DFT results

| Crystal | System | Functional | Net Bader charge on the adsorbate [e] | Work function change on adsorption [eV] | Highest harmonic wavenumber of the adsorbate [cm-1] |
|---|---|---|---|---|---|
| NH2NH adsorbed on Ru(0001) precovered with 3.1 Me-amd per nm² | 1.59 nm² cell, Me-amd: N,N'-dimethylacetamidinate | rev-vdW-DF2 | -0.33 | -0.10 | 3361 |